Q: What does optB88-vdW on rev-vdW-DF2 geometries give for an ordered monolayer of the carboxylic acid C7H6O2 (R-COOH → RCOO* + H*, R = phenyl, H* on a surface anion) on bare rutile GeO2(110) (4.2 molecules per nm², 3 per cell) (remark: this kind of calculation missed its lab check; sensitive to the slab's thickness; such changes were mostly too negative)?
A: The work function shift relative to the uncoated surface, from the vacuum potential step in the absence of band bending is -2.82 eV.

Task: estimate the r2SCAN+rVV10 on rescaled rev-vdW-DF2 geometries result for substitutional S at a top-layer Si site of the Si/Ti-terminated Ti5Si3(0001) surface (remark: the same calculation in rev-vdW-DF2 missed its lab check on pure metals; the slab may have a lower magnetic state).
Answer: energy to replace one silicon atom with sulfur, using gaseous H2S minus H2 as the source and solid silicon as the sink -2.23 eV

Q: What does PBE0-D3(BJ)/SMD//B3LYP-D4 with no outer waters give for the aqueous conversion of [Ce(NO2)(H2O)7]²⁺ (distorted capped square antiprismatic, doublet, ligand bound by 2 O) to [Ce(NO2)(H2O)8]²⁺ (capped square antiprismatic, doublet, ligand bound by 1 O) (balanced by liquid water; ligand, in any protonation state: nitrite) (remark: not checked against measurements)?
A: The standard Gibbs free energy change at 25 °C is 14.5 kJ/mol.

Task: estimate the binary-encounter-Bethe (BEB) theory on G0W0 levels//ωB97X-D3(BJ) result for gaseous Mn(iPr-amd)2 (name: bis(N,N'-diisopropylacetamidinato)manganese) (remark: not checked against measurements).
Answer: maximum total electron-impact ionization cross section 60.1 Å² and incident electron energy at maximum ionization cross section 74 eV

Task: estimate the r2SCAN meta-GGA result for potassium diffusing by the vacancy mechanism in Al1 N1 Ti2 (P63/mmc) (substitutional on the Al site, paired with V_Al) (remark: this method missed its lab check).
Answer: activation energy for diffusion with a frozen-in vacancy concentration 0.35 eV

Task: estimate the HSE06 ΔSCF on r2SCAN+rVV10 geometries result for a Hf atom (bonded to 4 Cl, and to 2 O of the surface) of intact adsorbed HfCl4 on amorphous Ta2O5 with 4.7 OH per nm² (coverage 0.79 per nm²) (remark: not checked against measurements; one small patch, and a learned potential made the glass; the surface is metastable, as it has a lower form; less sure for a transition metal in a compound).
Answer: Hf 4f7/2 XPS peak shift in binding energy, referenced to Hf with 4 bonded Cl neighbours in HfCl4 vapour -2.44 eV

Task: estimate the r2SCAN+rVV10 result for BN (P63/mmc) (layered hexagonal structure, in tension along [10-10], other stresses relaxed).
Answer: gap between the layers (at 12.5% tensile strain) 3.215 Å, gap between the layers (at 15% tensile strain) 3.192 Å, gap between the layers (at 17.5% tensile strain) 3.202 Å, gap between the layers (at 20% tensile strain) 3.190 Å and gap between the layers (at 22.5% tensile strain) 3.166 Å

Q: What does r2SCAN+rVV10 on rev-vdW-DF2 geometries give for an ordered monolayer of the thiol C10H5F17S (R-SH → RS* + ½ H2, R = 1H,1H,2H,2H-perfluorodecyl) on pristine Ir(111) (areal density 2.24 nm⁻², 1-molecule supercell) (remark: not checked against measurements; a thicker slab probably binds a little more strongly)?
A: The reaction energy per molecule relative to the uncoated surface and gas-phase molecules (negative = favorable) is -2.76 eV.

Task: estimate the r2SCAN+rVV10 on rev-vdW-DF2 geometries result for an ordered monolayer of the sulfonic acid C8H18O3S (R-SO3H → RSO3* + ½ H2, R = octyl) on bare Pt(111) (4.28 molecules per nm², 2 per cell) (remark: this kind of calculation missed its lab check; such changes were mostly too negative; includes a rearrangement of the surface).
Answer: ΔWF upon coating -1.46 eV

Q: What does G0W0@ωB97X-D3(BJ)//ωB97X-D3(BJ) give for gaseous ReCl2 (name: rhenium dichloride) (remark: not checked against measurements)?
A: The IE of occupied level 1, numbered from the top with degenerate levels merged is 9.4 eV, the IE of occupied level 2, numbered from the top with degenerate levels merged is 10.9 eV, the IE of occupied level 3, numbered from the top with degenerate levels merged is 11.6 eV, the IE of occupied level 4, numbered from the top with degenerate levels merged is 11.6 eV, the IE of occupied level 5, numbered from the top with degenerate levels merged is 12.1 eV and the IE of occupied level 6, numbered from the top with degenerate levels merged is 12.2 eV.

Task: estimate the HSE06-D3(BJ)//r2SCAN+rVV10 result for the etch step (*O)3Si(OH) + H2O(g) + H2O(g) → (*O)2Si(OH)2 + *OH + H2O(g) (H2O breaking the Si-O back bond, with a second H2O as the proton's relay) on α-cristobalite SiO2(101) with 4.9 NH2 per nm² (1.63 nm² cell) (remark: r2SCAN+rVV10 missed its lab check on barriers; a lower path may exist; the surface is metastable, as it has a lower form).
Answer: E_a (from the adsorbed state) 1.81 eV, transition-state energy relative to the separated reactants 0.65 eV and backward activation energy E_a,b (adsorbed products as reference) 0.44 eV

Task: estimate the ωB97M-V//ωB97X-D3(BJ) result for the gas-phase dissociation Sc(vinyl)3 → Sc(vinyl)2 + C2H3 (remark: not checked against measurements).
Answer: bond dissociation energy at 0 K 3.60 eV